Computed values

DFT (LDA) predicts that CoPt2RuSi4 [Pm, monoclinic] (at 6 GPa) has an electronic DOS in a window of about ±0.2 eV centered on the Fermi energy of 0.302 states/eV per atom and a maximum spin magnetic moment on a single atom of 0.002 μ_B.
DFT (PBE) gives a 2D sheet of titanium(IV) selenide (TiSe2) an electronic DOS in a window of about ±0.2 eV centered on the Fermi energy of 0.273 states/eV per atom and a mean 2D Young's modulus of 58.08 N/m.